Simulation summary

Crystal & Symmetry & Case & Theory & Remark & Result \\
\hline
α-quartz germanium dioxide & - & complex of a fluorine-on-oxygen substitution and a hydrogen interstitial defect & hybrid DFT (HSE06) & - & total spin moment for q = +2 0 Bohr magnetons; total spin moment for q = 0 0 Bohr magnetons \\
cubic diamond (carbon) & - & complex of a substitutional arsenic atom and a substitutional phosphorus atom & hybrid DFT (HSE06) & As_C–P_C(-1) is lower with its parts further apart & total spin moment for q = -1 1 Bohr magnetons \\
rhombohedral lanthanum aluminate & R-3c & complex of a calcium-on-lanthanum substitution and a strontium-on-lanthanum substitution & hybrid DFT (HSE06) & - & total spin moment for q = -2 0 Bohr magnetons \\
hexagonal boron nitride & - & complex of a carbon-on-nitrogen substitution and a vacancy on the nitrogen sublattice & hybrid DFT (HSE06) & - & total spin moment for q = -2 0 Bohr magnetons \\
zinc-blende gallium antimonide & F-43m & complex of a beryllium-on-gallium substitution and a vacancy on the gallium sublattice & hybrid DFT (HSE06) & Be_Ga–v_Ga can rearrange into a lower defect; another spin is within 0.1 eV & total spin moment for q = -2 2 Bohr magnetons \\
diamond-cubic germanium & - & complex of a substitutional gallium atom and a substitutional indium atom & hybrid DFT (HSE06) & - & total spin moment for q = 0 0 Bohr magnetons; total spin moment for q = -1 1 Bohr magnetons; total spin moment for q = -2 0 Bohr magnetons \\
zinc-blende gallium arsenide & - & complex of a silicon-on-arsenic substitution and a zinc-on-gallium substitution & hybrid DFT (HSE06) & - & total spin moment for q = 0 0 Bohr magnetons; total spin moment for q = -1 1 Bohr magnetons; total spin moment for q = -2 0 Bohr magnetons \\
monoclinic zirconia & P21/c & complex of a nitrogen-on-oxygen substitution and a strontium-on-zirconium substitution & hybrid DFT (HSE06) & N_O–Sr_Zr(+5) may not be converged & total spin moment for q = +5 0 Bohr magnetons \\
zircon (ZrSiO4) & - & complex of a fluorine-on-oxygen substitution and a fluorine-on-oxygen substitution & hybrid DFT (HSE06) & another spin is within 0.1 eV & total spin moment for q = -2 2 Bohr magnetons \\
alpha-alumina & R-3c & complex of a chlorine-on-oxygen substitution and a hafnium-on-aluminum substitution & hybrid DFT (HSE06) & Cl_O–Hf_Al(0) is lower with its parts further apart; another spin is within 0.1 eV & total spin moment for q = 0 2 Bohr magnetons \\
monoclinic hafnium oxide & P21/c & complex of a niobium-on-hafnium substitution and the oxygen self-interstitial & hybrid DFT (HSE06) & - & total spin moment for q = +2 1 Bohr magnetons; total spin moment for q = -1 0 Bohr magnetons; total spin moment for q = -2 1 Bohr magnetons \\
diamond cubic silicon & Fd-3m & complex of a fluorine interstitial defect and a hydrogen interstitial defect & hybrid DFT (HSE06) & - & total spin moment for q = 0 0 Bohr magnetons \\